amorphous InGaZnO4 (cooled at 3 K/ps), O atom (bonded to 1 In, 1 Ga and 2 Zn at 1.88 to 2.29 Å), defect-free, quenched sample 5 by r2SCAN meta-GGA (remark: such values missed their lab check; a learned potential made the glass) → ¹⁷O C_Q -2.34 MHz, EFG asymmetry parameter η 0.65